Within r2SCAN ΔSCF on r2SCAN+rVV10 geometries, a surface Co atom (bonded to 7 Si, and to In of the adsorbate; 0.6 Å below the adsorbate-free surface's top heavy atom) beside intact adsorbed InMe3 on CoSi₂(111) without adsorbates, its outer trilayer consisting of one Co plane between two Si planes (coverage 0.91 × 10¹⁴ cm⁻²) (remark: its lab check passed, but had no case like this; at best metastable, as a reacted form is lower) is found to have a Co 2p3/2 core-level shift with respect to the substrate line of -0.24 eV, an initial-state contribution to the Co 2p3/2 core-level shift relative to the substrate peak of -0.11 eV and a core-hole screening contribution to the Co 2p3/2 BE shift relative to the substrate signal of -0.13 eV.

Within r2SCAN on HSE06 geometries, C on O's site next to Zn on Ga's site in β-Ga2O3 (C2/m) (charge 0, spin 1/2, on the Ga site with 4 O at a mean 1.84 Å and the O site with 3 Ga at a mean 1.87 Å, about C1 symmetry, nucleus: Ga with 4 O at 1.92 to 2.18 Å and 1 C at 2.00 Å, 2.0 Å from the atom with the most spin) (remark: the isotropic part lacks core polarization; in a test radical the isotropic part was over 25% off the all-electron value) is found to have a Fermi contact term for ⁶⁹Ga of -90.3 MHz and a dipolar hyperfine coupling T(⁶⁹Ga) (A∥ = A_iso + 2T) of 4.42 MHz.

The reaction N-H* + GeMe4 → N-GeMe3* + CH4 (first ligand exchange) on β-Si3N4(0001) with 6.0 NH2 and 6.0 NH per nm² (1.50 nm² cell) was studied in r2SCAN+rVV10, where its length of the newly formed Ge–N bond in the product equals 1.84 Å.

Within r2SCAN meta-GGA, the Σ35 (513)[11-2] symmetric tilt grain boundary in fcc Cu (loaded normal to the GB at 0 K, lateral dimensions fixed, 40-site bicrystal, minimum width 4.4 Å, GB spacing 12 Å, 450 eV cutoff, strain relative to the clean bicrystal length, tension positive) (remark: not fully relaxed) is found to have a normal stress under 22.5% tensile strain of 11.9 GPa, a normal stress under 24% tensile strain of 13.1 GPa and a normal stress under 27% tensile strain of 12.8 GPa.

Within PBEsol ΔSCF on r2SCAN+rVV10 geometries, a C atom (in C2H5S; bonded to 3 H and C) of reacted EtSH (split into C2H5S (on Si) and H (on Si)) on bare Si(111), with adatoms and rest atoms (2×2) (coverage 0.65 per nm²) (remark: its lab check passed, but had no case like this; the real surface's full reconstruction is left out; other products may be lower) is found to have an E_B(C 1s) (adsorbate-free surface E_vac = 0, calibrated to one experimental line) of 289.45 eV.

Within DFT (PBEsol), the band of the bend of OH bonded to Ga (the higher in wavenumber of 2 such; one mode per cell) at the reacting site before the step O-H* + SiMe3(NMe2) → O-SiMe3* + HNMe2 on amorphous InGaZnO4 with 6.9 OH per nm² (1.2 nm² cell) (remark: not checked against measurements; one small patch, and a learned potential made the glass; rough, from few k-points) is found to have an infrared intensity per cell, sum of the two in-plane polarizations of 94 km/mol.

magnesium-doped wurtzite BeO (41.7% of cation sites) (zero external stress, single Be₂₈Mg₂₀O₄₈ SQS cell, concerted ferroelectric switching via layered hexagonal geometry) was studied in DFT (PBEsol) (remark: the same calculation in r2SCAN+rVV10 missed its lab check; real films switch at far lower fields), where its forward intrinsic coercive field (maximum-slope estimate from the switching path) equals 31.5 MV/cm and its intrinsic coercive field from the maximum slope of the switching path, backward equals 37.8 MV/cm.

Within PBE0-D3(BJ)/SMD//B3LYP-D4, the aqueous hydrolysis by water of the Zr-O bond in the zirconium silicate cluster model ZrF₃-OSi(OH)₃ (+3 explicit H2O, pure H2O, hydrolysis) (remark: this method missed its lab check; the change with temperature is unreliable; the metal has fewer neighbors than in many solids, so may react far more easily than its film; the metal may hold too few waters; ωB97M-V's barriers on metals are below measured ones; forms with a further bridge, which can be much lower, were left out) is found to have a log10 of the Eyring rate constant per bond (s⁻¹) in pure water at 80 °C of 4.1 and a log10 of the Eyring rate constant per bond (s⁻¹) in pure water at 160 °C of 5.7.

Within r2SCAN meta-GGA, Al replacing Ru at the coincidence heterointerface of RuAl(110) and the Ti-terminated (111) face of TiN (most open Ru site occupied by an antisite, 1 antisite/1.64 nm², supercell of 13:21 surface cells, relative rotation 11.3°, strain in TiN 1.7% and -1.2%) (remark: not checked against measurements; an idealized interface, with no sites tried inside the TiN) is found to have a segregation energy E_seg (zero: solute substituting in bulk RuAl, negative: bound) of 0.57 eV.

Within r2SCAN+rVV10, a surface Hf atom (bonded to 5 O, and to F of the adsorbate; 0.9 Å below the adsorbate-free surface's top heavy atom) beside intact adsorbed CHF3 on bare monoclinic HfO2(001) (coverage 0.95 per nm²) (remark: the surface is metastable, as it has a lower form; a bond of the surface opens) is found to have a length of the shortest hafnium–oxygen bond of 1.96 Å, a maximum Hf–O bond length of 2.12 Å and a Hf–F bond length to the adsorbate of 2.60 Å.

Within PBEsol on rescaled r2SCAN geometries, one I atom captured by the Si monovacancy in cubic RuSi (ruthenium monosilicide) (#221) (I coordinated by 8 Ru and 6 Si, vacancy formation energy included, I referenced to I2 gas and removed Si to elemental Si) (remark: not checked against measurements) is found to have a heat of solution without zero-point correction of 5.65 eV and a solution energy with zero-point vibrational energy (ZPVE) evaluated at the r2SCAN level of 5.68 eV.

A Zn atom (bonded to 4 O; 3.89 Å from the defect) at an O vacancy holding one H (charge -1; as H on metal; the missing O was bonded to 1 Ga and 2 Zn; nearest metals Zn at 1.6 Å, Ga at 1.7 Å, Zn at 2.1 Å, Zn at 3.2 Å and Ga at 3.3 Å) in amorphous In-Ga-Zn oxide (In:Ga:Zn = 1:1:2) was studied in r2SCAN meta-GGA (remark: such values missed their lab check; a learned potential made the glass; it may ionize in a larger cell; metals trap two of the electrons, and in HSE06 such forms are almost never as stable as charge +1), where its QCC C_Q for Zn-67 equals 38.4 MHz and its electric-field-gradient (EFG) asymmetry η equals 0.41.

A magnesium atom occupying an aluminum lattice site complexed with a lanthanum atom occupying an aluminum lattice site (Mg_Al–La_Al) in α-aluminum(III) oxide (#167) (charge 0, spin 1/2, about C1 symmetry, nucleus: La with 10 O at 2.14 to 3.01 Å, part of the defect, 4.1 Å from the atom with the most spin) was studied in r2SCAN on HSE06 geometries, where its Voronoi atomic spin population ρ equals 0.039 electrons.

Within RPBE, a regular Hf-O bond near the interface of monoclinic HfO2(001) on amorphous SiO2 (0.1 Å into the monoclinic HfO2 from interface 2, total charge 0, reaction: among the atoms of Hf-O + H2, a step that breaks Si-O and H-H and forms Si-H, Si-O and O-H) (remark: one path at one site in one model; a more direct path may be much lower; not checked against measurements) is found to have an E_TS − E_IS of 2.24 eV and a reverse energy barrier of 0.85 eV.

CO₂ on clean Ta-terminated θ-TaN(0001) (molecularly adsorbed at 1.12 per nm²) was studied in r2SCAN+rVV10 (remark: the surface is metastable, as it has a lower form; at best metastable, as a reacted form is lower in r2SCAN+rVV10), where its shortest bond from adsorbate C to surface Ta equals 2.19 Å, its shortest bond from adsorbate O to surface Ta equals 2.02 Å and its largest change in C–O bond distance upon adsorption equals 0.177 Å.

Y-doped layered hexagonal AlN (8.33% of cation sites, layers held flat) (epitaxial constraint: wurtzite-phase (0001), biaxial strain -1%, single quasirandom configuration, Al₄₄Y₄N₄₈) was studied in r2SCAN meta-GGA (remark: not checked against measurements), where its lattice parameter a equals 3.138 Å and its c equals 4.612 Å.

Within r2SCAN meta-GGA, substitutional tin complexed with substitutional oxygen (Sn_C–O_C) in cubic diamond (carbon) (charge -1, C1 symmetry, atom: the defect's O, with 1 C and 1 Sn as neighbours) is found to have a bond angle θ(C-O-Sn) of 113 °.

Within a mean-field microkinetic model on rev-vdW-DF2 (worse than guessing on published processes), the Ni-terminated Ni₂Si(100) surface (δ phase, cell edges b < a < c) exposed in turn to NiCl₂, SiCl₄ and H₂ during thermal ALD of Ni₂Si (doses: 10 Pa for 2 s then 100 Pa for 10 s then 100 Pa for 10 s, with 5 s purges) (remark: this model missed its lab check; growth may be false or begin too cold, as the functionals may put it too far downhill; growth from the precursor alone may be false; rests on which adsorbates are assumed to crowd each other; the precursor would condense; the film may be impure; by-products leave only because the model's crowding weakens their binding; near this end, growth may be false, as a reactant would probably just condense) is found to have a low-temperature edge of the ALD window for temperatures scanned from 50 to 400 °C of 125 °C.

the elementary step Si₂H₆_ad → 2 SiH₃_ad on Mo(321) with a F precoverage of 10.8 × 10¹⁴ atoms/cm² (A = 1.11 nm²) was studied in optB88-vdW//rev-vdW-DF2 (remark: the same calculation in rev-vdW-DF2 missed its lab check on clean surfaces' barriers; the layer rearranges into a higher form than its reference, and a lower one may exist; the barrier may be too low, as DFT didn't follow the whole path), where its reverse barrier height, E_b,rev, from products at infinite separation on the surface equals 1.12 eV and its E_a,app (from the gas-phase reactant) equals -0.29 eV.

A surface Pd atom (bonded to 9 Pd, and to Co of the adsorbate; 0.1 Å above the adsorbate-free surface's top heavy atom; one of 2 alike) beside the adsorbed product of the step CoCp(CO)2 → Co(C5H5)(CO)* + CO* on uncovered (111) face of palladium (coverage 0.95 × 10¹⁴ cm⁻²) was studied in r2SCAN ΔSCF on r2SCAN+rVV10 geometries (remark: its lab check passed, but had no case like this; may be in another magnetic state; the product may have lower forms), where its Pd 3d5/2 binding energy (referenced to the Fermi level, calibrated to one measured line) equals 335.20 eV, its Pd 3d5/2 core-level shift with respect to the substrate line equals 0.11 eV, its initial-state contribution to the Pd 3d5/2 core-level shift relative to the substrate peak equals -0.10 eV and its core-hole screening contribution to the Pd 3d5/2 BE shift relative to the substrate signal equals 0.21 eV.

Within HSE06 hybrid DFT, Mg on Si's site next to interstitial Li in alpha-quartz SiO2 (P3221) (charge +1, spin 1, about C2 symmetry, nucleus: O with 1 Si at 1.68 Å and 1 Mg at 1.96 Å, with the most spin, mean of 2 alike) (remark: the ground state is unsure) is found to have a Fermi contact hyperfine coupling a_iso of ¹⁷O of -21.7 MHz, an anisotropic part b of the ¹⁷O hyperfine interaction (A∥ = a_iso + 2b) of -64.8 MHz, a ¹⁷O quadrupole coupling constant of -14.8 MHz, an EFG asymmetry (V_xx − V_yy)/V_zz of 0.44, a Voronoi atomic spin population ρ of 0.868 electrons and a s-orbital spin population in the atom's PAW sphere of 0.012 electrons.

Within r2SCAN-D4//ωB97X-D3(BJ), the protolysis WOF₄ + CH₃CH(CH₃)OH → WO(CH₃CH(CH₃)O)F₃ + HF (gas phase) (remark: the same calculation in ωB97M-V missed its lab check on activation energies; the saddle lies below the separated products) is found to have a 298 K activation enthalpy for the singlet channel measured from the separated-reactant asymptote of -16.5 kJ/mol.

N-site-doped GaN (P63mc, [P]/([P]+[N]) = 6.25%, N_P = 2.7×10²¹ cm⁻³) (regularly spaced neutral dopants, constrained to the pristine r2SCAN cell, no SO coupling) was studied in LAK on r2SCAN geometries (remark: not checked against measurements; the valence band edge is ill-defined), where its calculated VBM-referenced mean energy of the in-gap impurity band (IB) equals 0.29 eV, its calculated lowest energy of the dopant-induced band in the gap, referenced to the top of the valence band equals -0.29 eV, its calculated upper edge of the in-gap impurity band relative to the VBM equals 0.77 eV, its proportion of in-gap impurity band states occupied by electrons equals 100 %, its proportion of the impurity-induced gap states residing on phosphorus equals 28 % and its weight on the first coordination shell of P of the impurity band (IB) within the bandgap equals 24 %.

Within PBEsol ΔSCF on HSE06 geometries, an O atom (bonded to 2 Si at 1.66 Å with an angle of 162°; 3.0 Å from the defect's centre; 2.7 Å into the amorphous SiO2 from the SiO2/HfO2 interface nearest the channel's lower face) at a Si dangling bond (backed by two Ge and one Si) with added OH (charge 0; 0.3 Å into the amorphous SiO2 from the Si0.75Ge0.25/SiO2 interface at the channel's lower face) in a stack of HfO₂/SiO₂ on strained Si₀.₇₅Ge₀.₂₅(001) lattice-matched in plane to Si (remark: atoms' shifts narrowly missed their lab check; one small model of the interface; the alloy is an ordered stand-in) is found to have an O 1s BE shift vs. the same atom without the defect of -0.17 eV, an initial-state O 1s binding energy shift relative to the same atom in the defect-free structure of -0.20 eV and a core-hole screening contribution to the O 1s shift with respect to the same atom in the absence of the defect of 0.03 eV.